## hexagonal boron nitride, pair made of the boron vacancy and a substitutional carbon impurity at the nitrogen site, at the measured lattice, charge -1, spin 1/2, about C1 symmetry, nucleus: B with 3 N at 1.46 to 1.59 Å, 3.06 Å from the atom with the most spin
PBEsol on HSE06 geometries results
remark: a lower, rearranged state exists
isotropic ¹¹B hyperfine coupling constant: -1.54 MHz
dipolar hyperfine coupling T of ¹¹B (A∥ = a_iso + 2T): -0.95 MHz
¹¹B nuclear quadrupole coupling eQV_zz/h: 2.90 MHz
spin-up minus spin-down electron count in the atom's Voronoi cell: 0.021 electrons